Simulation summary

CaGa₂ [#191], input structure in space group P6/mmm by DFT-PBEsol => N(EF) 0.427 states/eV per atom, average Fermi velocity 7.212 10⁵ m/s, relative energy E_rel (reference: R3̄m structure) -160.2 meV/atom
ordered W₀.₄Mo₀.₆N [#187], +2.4% strain along the [0001] axis, no transverse cell relaxation by r²SCAN+rVV10 (remark: doubtful) => N(EF) 0.622 states/eV per atom
ReMoSe₂S₂ [#156] by PBE+D3(BJ) => N(EF) 0.520 states/eV per atom
Pd4FePt3 [I4/mmm] by PW91 (remark: doubtful) => N(EF) 1.281 states/eV per atom, spin polarisation near the Fermi level -19.92 %
Zr₃Sc [#221] by DFT (LDA) => N(EF) 1.433 states/eV per atom
HfN (hafnium nitride) [#194], under biaxial strain of +1% in the (0001) plane, other dimensions fixed by DFT-PBEsol => N(EF) 0.271 states/eV per atom, strain energy 4.556 meV/atom, average in-plane normal stress (+ tensile, − compressive) 6.849 GPa
MnP-type PdSi [Pnma] by LAK => N(EF) 0.218 states/eV per atom
Ba2CuSe3 [P-6] by PBE+D3(BJ) => N(EF) 1.575 states/eV per atom
InBi (indium bismuthide) [#166] by DFT-PBEsol => N(EF) 0.563 states/eV per atom, average Fermi velocity 12.11 10⁵ m/s, relative energy E_rel (reference: F4̄3m structure) 0.58 meV/atom
WCrO6 [P4/mmm] by SCAN => N(EF) 0.365 states/eV per atom, maximum site-projected spin moment 1.124 μB
PtBi₄ [#125] by WC (remark: doubtful) => N(EF) 0.463 states/eV per atom
MgTiAgTl [#216] by DFT (LDA) => N(EF) 0.704 states/eV per atom, average Fermi velocity 2.650 10⁵ m/s
TaVO₄ [#65] by DFT-PBE => N(EF) 0.475 states/eV per atom, spin polarisation near the Fermi level 96.01 %, maximum site-projected spin moment 1.755 μB
Ni₂AgSn [#225], (111)-plane biaxial strain: +2.4% by revPBE => N(EF) 0.617 states/eV per atom, average Fermi velocity 5.833 10⁵ m/s
ordered Sn₀.₅Ge₀.₅ [#119], uniaxially strained by -1% along [110] by DFT-PBEsol => N(EF) 0.432 states/eV per atom, average Fermi velocity 12.60 10⁵ m/s, strain energy 0.927 meV/atom, uniaxial normal stress (compression negative) -1.082 GPa
TaTiSi₂ [#26], same cell size and shape as ZrTiSi₂ by DFT-PBEsol (remark: doubtful) => N(EF) 0.489 states/eV per atom